GGA-PBEsol predicts that W on the Sc site in ScCd3 [No. 194] (1/6 substitution) has a substitution energy of 3.55 eV.

GGA-PBEsol gives In2AuSb3(010) [No. 44] (20.9 Å thick) a ⟨d_NN⟩ of 2.715 Å, a film thickness t from the outermost nuclear positions of 19.21 Å and a shortest interatomic distance of 2.630 Å.